Computed values

ordered Hf0.25Zr0.25Ti0.5N (R-3m)
functional: PBEsol
remark: doubtful: it includes the strain energy of another functional's geometry
E_form: -1.92 eV per atom

W2NbMoGe2Si6 (Pm)
functional: PBEsol
E_form: -0.42 eV per atom

ZnGeN2 (zinc germanium dinitride) (R3m)
functional: vdW-DF2
remark: doubtful: it includes the strain energy of another functional's geometry
E_form: -0.07 eV per atom

In2Ga4Se3S3 (Cm)
functional: PBE+D3(BJ)
E_form: -0.58 eV per atom